| crystal | symmetry | system | theory | result |
|---|---|---|---|---|
| hexagonal sodium lithium beryllium sulfide Na$_{3}$Li$_{3}$BeS$_{4}$ | P6$_{3}$mc, #186 | aluminum substituting for beryllium | r2SCAN, against HSE06's band edges | donor CTL below the CB minimum 1.12 eV; ionization energy of the deepest defect level, measured from the nearer band edge 1.12 eV |
| rhombohedral ordered Cd$_{0.5}$Zn$_{0.5}$Te$_{0.5}$Se$_{0.5}$ | R3m, #160 | hydrogen in an interstitial position | r2SCAN, against HSE06's band edges | donor CTL below the CB minimum 0.36 eV; acceptor energy level E$_{A}$ measured from the top of the valence band 1.24 eV; ionization energy of the deepest defect level, measured from the nearer band edge 0.36 eV; defect formation energy of interstitial hydrogen in the +1 charge state for E$_{F}$ at the top of the valence band 0.98 eV |
| cubic nickel aluminum antimonide NiAl$_{32}$Sb$_{32}$ | P-43m, #215 | hydrogen in an interstitial position | r2SCAN, against HSE06's band edges | donor CTL below the CB minimum 1.00 eV; acceptor energy level E$_{A}$ measured from the top of the valence band 0.61 eV; ionization energy of the deepest defect level, measured from the nearer band edge 0.61 eV; defect formation energy of interstitial hydrogen in the +1 charge state for E$_{F}$ at the top of the valence band 0.70 eV |
| tetragonal Cu2 Mg1 Si1 Te4 | I-42m, #121 | hydrogen in an interstitial position | r2SCAN+rVV10, against HSE06's band edges | donor CTL below the CB minimum 1.09 eV; acceptor energy level E$_{A}$ measured from the top of the valence band 0.47 eV; ionization energy of the deepest defect level, measured from the nearer band edge 0.47 eV; defect formation energy of interstitial hydrogen in the +1 charge state for E$_{F}$ at the top of the valence band 1.36 eV |
| tetragonal Cu2 Se4 Si1 Zn1 | P-42$_{1}$m, #113 | hydrogen in an interstitial position | r2SCAN, against HSE06's band edges | donor CTL below the CB minimum 0.88 eV; acceptor energy level E$_{A}$ measured from the top of the valence band 0.76 eV; ionization energy of the deepest defect level, measured from the nearer band edge 0.76 eV; defect formation energy of interstitial hydrogen in the +1 charge state for E$_{F}$ at the top of the valence band 0.96 eV |
| GaAl2P3 | Cmc21 | interstitial H | r2SCAN+rVV10, against HSE06's band edges | donor CTL below the CB minimum 1.36 eV; acceptor energy level E$_{A}$ measured from the top of the valence band 1.10 eV; ionization energy of the deepest defect level, measured from the nearer band edge 1.10 eV; defect formation energy of interstitial hydrogen in the +1 charge state for E$_{F}$ at the top of the valence band 1.10 eV |
| GeSiO4 | P3121 | interstitial H | r2SCAN, against HSE06's band edges | donor CTL below the CB minimum 1.89 eV; acceptor energy level E$_{A}$ measured from the top of the valence band 4.62 eV; ionization energy of the deepest defect level, measured from the nearer band edge 1.89 eV; H⁺ interstitial formation energy at the top of the valence band (chemical potential from H$_{2}$ gas) -2.25 eV |
| cubic scandium rhodium telluride ScRhTe | F-43m, #216 | hydrogen in an interstitial position | r2SCAN, against HSE06's band edges | donor CTL below the CB minimum 0.72 eV; acceptor energy level E$_{A}$ measured from the top of the valence band 0.27 eV; ionization energy of the deepest defect level, measured from the nearer band edge 0.27 eV; H⁺ interstitial formation energy at the top of the valence band (chemical potential from H$_{2}$ gas) 1.72 eV |
| monoclinic strontium bismuth aluminum oxide Sr$_{2}$BiAlO$_{6}$ | P2$_{1}$/c, #14 | sodium substituting for strontium | r2SCAN, against HSE06's band edges | donor CTL below the CB minimum 1.72 eV; acceptor energy level E$_{A}$ measured from the top of the valence band 0.66 eV; ionization energy of the deepest defect level, measured from the nearer band edge 0.66 eV |
| monoclinic tin tungsten oxide Sn$_{2}$WO$_{5}$ | C2/m, #12 | nitrogen substituting for oxygen | r2SCAN+rVV10, against HSE06's band edges | donor CTL below the CB minimum 2.17 eV; acceptor energy level E$_{A}$ measured from the top of the valence band 0.84 eV; energy depth of the deepest N-related level 0.84 eV |
| CdBeSe2 | Pna21 | interstitial H | r2SCAN, against HSE06's band edges | donor CTL below the CB minimum 1.17 eV; ionization energy of the deepest defect level, measured from the nearer band edge 1.17 eV; acceptor energy level E$_{A}$ measured from the top of the valence band 1.65 eV; defect formation energy of interstitial hydrogen in the +1 charge state for E$_{F}$ at the top of the valence band 0.68 eV |
| BeTe | F-43m | interstitial H | r2SCAN, against HSE06's band edges | donor CTL below the CB minimum 1.81 eV; acceptor energy level E$_{A}$ measured from the top of the valence band 0.88 eV; ionization energy of the deepest defect level, measured from the nearer band edge 0.88 eV; defect formation energy of interstitial hydrogen in the +1 charge state for E$_{F}$ at the top of the valence band 1.53 eV |
| Li2Cu2SiTe3Se | Pnma | interstitial H | r2SCAN, against HSE06's band edges | donor CTL below the CB minimum 1.01 eV; acceptor energy level E$_{A}$ measured from the top of the valence band 0.53 eV; ionization energy of the deepest defect level, measured from the nearer band edge 0.53 eV; defect formation energy of interstitial hydrogen in the +1 charge state for E$_{F}$ at the top of the valence band 1.15 eV |
| tetragonal copper gallium tin sulfide CuGaSnS$_{4}$ | I-4, #82 | phosphorus substituting for sulfur | r2SCAN, against HSE06's band edges | donor CTL below the CB minimum 1.73 eV; acceptor energy level E$_{A}$ measured from the top of the valence band 1.15 eV; ionization energy of the deepest defect level, measured from the nearer band edge 0.94 eV |
| orthorhombic sodium lithium telluride NaLiTe | Pnma, #62 | antimony substituting for tellurium | r2SCAN+rVV10, against HSE06's band edges | donor CTL below the CB minimum 2.92 eV; E$_{A}$ − E$_{V}$ of the dopant 1.07 eV; ionization energy of the deepest defect level, measured from the nearer band edge 1.07 eV |
| orthorhombic yttrium aluminum oxide Y$_{3}$AlO$_{6}$ | Cmc2$_{1}$, #36 | copper in an interstitial position | r2SCAN, against HSE06's band edges | donor CTL below the CB minimum 1.36 eV; acceptor energy level E$_{A}$ measured from the top of the valence band 4.90 eV; ionization energy of the deepest defect level, measured from the nearer band edge 1.80 eV |